Computed values

With transition-state theory on r2SCAN+rVV10, we obtain for the reaction RuCp2 → Ru(C5H5)* + C5H5* (RuCp2 = bis(cyclopentadienyl)ruthenium) on (-111) facet of monoclinic HfO2 bearing 2.3 terminal and 2.3 bridging hydroxyl (OH) groups per square nanometer (1.31 nm² cell, gas at 10 Pa) (remark: this method missed its lab check on sticking probabilities; the adsorbed and transition states count from slightly different forms of the surface; with estimated vibrations) a log10 of the first-order pre-exponential factor for reaction of the adsorbed species in s⁻¹ at 250 °C of 12.5 and a log10 of the rate constant from the adsorbed state in s⁻¹ at 250 °C of -5.8.
With r2SCAN+rVV10, we obtain for tetrakis(dimethylamido)hafnium adsorbed on a full inhibitor layer of aniline (bound by aniline → C6H6N* + ½ H2; 2.7 per nm²) on clean W(110) surface (1.48 nm² cell) a shortest H(molecule)–H(inhibitor) distance of 2.10 Å, a height of the precursor Hf atom above the topmost heavy atom of the undisturbed layer of 1.7 Å and a Bader charge of the adsorbate of -0.01 e.
Calculations on the reaction Ru(chd)(CO)3 → C9H7O3Ru* + H* (by C-H scission, on the surface's metal atoms; Ru(chd)(CO)3 = tricarbonyl(1,3-cyclohexadiene)ruthenium) at a full inhibitor layer of aniline (bound by aniline → C6H6N* + ½ H2; 4.5 per nm²), less one molecule per cell, on bare TiN(100) surface (1.78 nm² cell, gas at 10 Pa) with transition-state theory on r2SCAN+rVV10 (remark: not checked against measurements; from a constrained structure, not a true saddle; with estimated vibrations) yield a log10 of the first-order pre-exponential factor for reaction of the adsorbed species in s⁻¹ at 250 °C of 12.3 and a log10 of the rate constant from the adsorbed state in s⁻¹ at 250 °C of -9.2.